melt-quenched amorphous InGaZnO₄ (quench rate 3 K/ps), In atom (bonded to 5 O at 2.05 to 2.27 Å), defect-free, quenched sample 8 | HSE06 on r²SCAN geometries (remark: such values missed their lab check, which had only other elements; a learned potential made the glass) | quadrupole coupling C_Q of ¹¹⁵In: 400 MHz
orthorhombic titanium disilicide in #70, tin substituting for silicon (Sn_Si) | r2SCAN | Bader charge of Sn: -0.29 e | magnetic moment of Sn: 0.0 μB | relaxation volume: 10.5 Å³ | shortest Sn-Ti distance: 2.64 Å | shortest Sn-Si distance: 2.66 Å
aqueous half-reaction [RuO2(OH)(H2O)2]⁺ + H2O + 2 e⁻ ⇌ [Ru(OH)5(H2O)]⁻ | r²SCAN-D4/SMD//B3LYP-D4 with no outer waters and a literature proton hydration energy (remark: the same calculation in ωB97M-V/SMD missed its lab check; the method's mean absolute error on like measurements is 0.26 V; a closed shell was kept, though an open one is lower) | standard reduction potential vs SHE: 0.64 V
CH₃C(C)CH* → CH₃C(C)C* + H* on Ir(111) | rev-vdW-DF2 | C-H distance in the transition state (breaking bond): 1.54 Å | magnitude of the transition state's imaginary frequency (rigid slab): 917 cm-1 | net Bader charge on the adsorbate in the transition state: -0.56 e | zero-point correction to the forward barrier: -0.16 eV
amorphous indium gallium zinc oxide with an atomic ratio of In:Ga:Zn = 1:3:2, Ga atom (neighbours O at 1.83, 1.84 and 1.84 Å; H at 1.57 Å; nearest metal Ga at 3.07 Å; 1.57 Å from the defect) at an O vacancy holding two H (charge +2; as one H on metal and a hydroxyl; the missing O was bonded to 2 Ga and 1 Zn; nearest metals Ga at 1.7 Å, Zn at 1.9 Å, Ga at 2.5 Å, Ga at 3.1 Å and In at 3.5 Å) | LAK on r²SCAN geometries (remark: such values missed their lab check; a learned potential made the glass) | quadrupole coupling C_Q of ⁷¹Ga: -11.9 MHz | field-gradient asymmetry η: 0.56
gaseous TiF2(NMe2)2, name: bis(dimethylamido)difluorotitanium | ωB97M-V//ωB97X-D3(BJ) | Ti 3d share of the extra electron's orbital in the relaxed anion: 85 % | F 2p share of the extra electron's orbital in the relaxed anion: 5 % | share of the extra electron's orbital in the relaxed anion that lies outside the free atoms' occupied shells: 6 % | root-mean-square radius of the extra electron's orbital in the relaxed anion: 1.1 Å
Ge(001)-(2×1) with all other surface sites capped by H, reaction B2H6(g) → BH3* + BH3(g) (dissociative adsorption; one BH3 stays on the Ge atom) at the two atoms of one dimer (bare Ge and bare Si), 2.56 nm² cell | HSE06-D3(BJ)//r²SCAN+rVV10 with a ωB97M-V cluster correction (remark: not checked against measurements) | adsorption energy before reaction (negative if bound): -0.33 eV | reaction energy (from the separated reactants to the separated products): 0.16 eV
CH₂CC on the Si-terminated (111) surface of CoSi₂ | rev-vdW-DF2 | shortest bond from adsorbate C to surface Si: 1.80 Å | shortest bond from adsorbate C to surface Co: 2.12 Å | longest C-C bond length within the adsorbate: 1.43 Å | C-H bond length within the adsorbate: 1.10 Å
the reaction Ni(PF3)4* → Ni(PF3)3* + PF3* on Al/Ni-terminated NiAl(110) precovered with 4.9 Al(CH3) per nm², 1.64 nm² cell | RPBE//rev-vdW-DF2 (remark: only an estimate, as no saddle converged; the clean surface's cell may differ in width) | energy of the transition state less that on the clean surface, both relative to the gas: 0.59 eV
monoclinic hafnia, copper substituting for hafnium (Cu_Hf), net spin 2 μB at charge -1 and 1 μB at charge -2, in a metastable form at charge -1 | HSE06 (remark: the host also self-traps holes; from an extrapolated curve; such barriers missed their lab check, and real ones can be far lower) | classical capture barrier from the configuration-coordinate curves (hole capture at charge -2): 0.00 eV | Marcus capture barrier (hole capture at charge -2): 0.00 eV
pristine Mo(110), O atom (in CO; bonded to C, and to 2 Mo of the surface; one of 2 alike) of the adsorbed product of the step Co(C5H5)(CO)* → Co(C5H5)* + CO* (earlier: CoCp(CO)2 dissociates at its bond to CO), coverage 0.89 per nm² | RPBE ΔSCF on r²SCAN+rVV10 geometries (remark: its lab check passed, but had no case like this; the product may have lower forms) | core-level O 1s binding energy (from the Fermi level, calibrated to one measured line): 531.62 eV
non-crystalline SiO₂ with 4.1 surface OH groups per square nanometer, reaction [CH3O3S]* + MoCl5 → Cl* + [CH3O3S]MoCl4 at a full inhibitor layer of methanesulfonic acid (bound by MeSO3H + OH* → CH3SO3* + H2O; 3.4 per nm²), less one molecule per cell,, 1.45 nm² cell | optB88-vdW//r²SCAN+rVV10 (remark: not checked against measurements; one patch of a glass that a learned potential made; the slab has a lower form) | reaction energy (from the separated reactants to the adsorbed products): -0.38 eV | reaction energy (from the separated reactants to the separated products): 0.39 eV
gallium nitride, sulfur substituting for nitrogen (S_N), charge +1, no free-carrier scattering, 1e20 defects/cm³, 300 K, relaxation-time approximation | PBEsol (partly with r²SCAN force constants) + T-matrix and Boltzmann transport (remark: the same calculation in r2SCAN missed its lab check on dopants that give free carriers; the defect's scattering is probably a little low) | phonon frequency (below which 50% of the heat is carried): 2.3 THz | phonon mean free path (below which 50% of the heat is carried): 710 nm
adsorbed AlH₂(Me-amd) on the mixed Al/Co-terminated CoAl(110) surface, Me-amd: N,N'-dimethylacetamidinate | optB88-vdW//rev-vdW-DF2 (remark: the same calculation in rev-vdW-DF2 missed its lab check on binding energies) | harmonic free energy of adsorption at 10 Pa (200 °C): -2.23 eV | harmonic free energy of adsorption at 10 Pa (300 °C): -1.96 eV | harmonic free energy of adsorption at 10 Pa (400 °C): -1.69 eV
AlN(0001) with 3/4 ML NH₂ and 1/4 ML NH₃ on the top-layer Al atoms, reaction N-H* + HfCpCl3 → N-HfCl3* + CpH (HfCpCl3 = trichloro(cyclopentadienyl)hafnium), 1.00 nm² cell, gas at 10 Pa | transition-state theory on HSE06-D3(BJ)//r²SCAN+rVV10 (remark: r2SCAN+rVV10 missed its lab check on sticking probabilities; the polar slab has an unscreened field; the saddle may be that of another motion; with estimated vibrations) | log10 of the net rate per site in s⁻¹, ignoring competing reactions (150 °C): -12.8 | log10 of the net rate per site in s⁻¹, ignoring competing reactions (250 °C): -10.9 | log10 of the net rate per site in s⁻¹, ignoring competing reactions (350 °C): -9.7 | log10 of the net rate per site in s⁻¹, ignoring competing reactions (450 °C): -8.7
freestanding MgO thin film with (100) surfaces and 8 cation layers derived from the Fm-3m rocksalt structure, 2×2 cell, with 2 NH3 taken up on each face per 35 Å² cell | r²SCAN+rVV10 (remark: not checked against measurements) | effective coordination number in cation layer 1 (counted from the surface, mean of both faces): 5.4 | effective coordination number in cation layer 2 (counted from the surface, mean of both faces): 6.0 | effective coordination number in cation layer 3 (counted from the surface, mean of both faces): 6.0 | effective coordination number in cation layer 4 (counted from the surface, mean of both faces): 6.0
surface reaction Al(CH₃CH(CH₂)CH₃)F(ads) → AlF(ads) + CH₃CH(CH₂)CH₃(ads) on RhAl(110) with Al/Rh termination | harmonic transition-state theory on r²SCAN+rVV10//rev-vdW-DF2 (remark: the same calculation in rev-vdW-DF2 missed its lab check on barriers) | log10 of the forward rate constant in s⁻¹ (200 °C): 8.5 | log10 of the forward rate constant in s⁻¹ (300 °C): 9.2 | log10 of the forward rate constant in s⁻¹ (400 °C): 9.7 | log10 of the backward rate constant in s⁻¹ (300 °C, per site at unit coverages): 9.5
amorphous indium gallium zinc oxide with an atomic ratio of In:Ga:Zn = 1:4:1, Ga atom (bonded to 4 O; to 5 O without the defect; 2.12 Å from the defect) at an O vacancy (charge 0; the missing O was bonded to 3 Ga; nearest metals Ga at 1.4 Å, Ga at 1.6 Å, Ga at 2.1 Å, Ga at 2.8 Å and Ga at 3.4 Å) | HSE06 on r²SCAN geometries (remark: such values missed their lab check; a learned potential made the glass) | quadrupole coupling C_Q of ⁷¹Ga: -23.4 MHz
an O vacancy near the interface of amorphous Al2O3 on amorphous In3GaZn2O8, 1.7 Å into the amorphous In3GaZn2O8 from interface 2, total charge 0, reaction: the O vacancy + H2 → 2 H on its cations | RPBE + transition-state theory with a kT/h prefactor (remark: one path at one site in one model; an end point may not be fully relaxed; not checked against measurements) | log10 of the zero-point-corrected forward rate per second (at 125 °C): -3.4 | log10 of the zero-point-corrected forward rate per second (at 400 °C): 3.5 | log10 of the zero-point-corrected reverse rate per second (at 125 °C): 1.2 | log10 of the zero-point-corrected reverse rate per second (at 400 °C): 6.2
the gas-phase ligand exchange WH2Cp2 + AlCl3 → WH2CpCl + AlCpCl2 | ωB97M-V//ωB97X-D3(BJ) (remark: not checked against measurements) | reaction enthalpy at 298 K: 171.3 kJ/mol | Gibbs energy of reaction at 100 °C and 1 bar: 153.7 kJ/mol | Gibbs energy of reaction at 200 °C and 1 bar: 149.2 kJ/mol | Gibbs energy of reaction at 300 °C and 1 bar: 144.7 kJ/mol | Gibbs energy of reaction at 400 °C and 1 bar: 140.1 kJ/mol
organosilicate glass (SiCOH) with 25% of the bridging O atoms replaced by CH₂ (Si₃₂C₁₆O₄₈H₃₂ supercell), one Ar atom | transition-state theory on r²SCAN on r²SCAN+rVV10 geometries (remark: not checked against measurements; the glass is a bond-switching model; may hold only below about 10^5 Pa; uncertain by an order of magnitude or more; a real film may be far more permeable) | log10 of the permeability in mol/(m s Pa) (dilute gas, 25 °C, median over 5 cells): -28.4
ScPtGe in Pnma, r2SCAN structure, axes b < a < c | r²SCAN + Boltzmann transport with a constant mean free path (remark: not checked against measurements) | transverse orbital magnetoresistance Δρ/ρ (averaged over three axes, with field times mean free path at 100 T nm): 2.2 % | transverse orbital magnetoresistance Δρ/ρ (averaged over three axes, with field times mean free path at 1000 T nm): 44 % | longitudinal orbital magnetoresistance Δρ/ρ (averaged over three axes, with field times mean free path at 100 T nm): 1.3 % | longitudinal orbital magnetoresistance Δρ/ρ (averaged over three axes, with field times mean free path at 1000 T nm): 23 %
bixbyite indium(III) oxide, magnesium-fluorine pair (Mg_In–F_O), charge +1, spin 1/2, on the In site with 6 O at a mean 2.18 Å, about C1 symmetry, nucleus: Mg with 5 O at 2.07 to 2.22 Å and 1 F at 2.14 Å, part of the defect, 2.22 Å from the atom with the most spin | PBEsol on HSE06 geometries | quadrupole coupling eQVzz/h of ²⁵Mg: 6.28 MHz | net spin on the atom (in its Voronoi cell): -0.003 electrons
isolated system of two neutral argon atoms, lowest electronic state found, relative to the separate atoms | scalar-relativistic CCSD(T) (remark: the same calculation in r2SCAN missed its lab check on noble gases' repulsion below 80 eV) | interaction energy (2 Å apart): 4.528 eV | interaction energy (2.2 Å apart): 2.281 eV | interaction energy (2.4 Å apart): 1.111 eV | interaction energy (2.6 Å apart): 0.519 eV | interaction energy (2.8 Å apart): 0.228 eV | interaction energy (3 Å apart): 0.090 eV